Task: estimate the DFT-r2SCAN result for Mg2Be2P2S (space group R-3m, No. 166).
Answer: V/N 15.2 A^3/atom

Q: What does Boltzmann equation in r²SCAN give for LuSF (space group Pnma) (temperature: 300)?
A: The r2SCAN direction-averaged lattice thermal conductivity κL at 300 K is 4.12 W/m-K.